r2SCAN+rVV10 run on AsHSe2 (space group P-1) finished: abs(C_Q) for H = 0.113 MHz, highest H NQR frequency = 0.088 MHz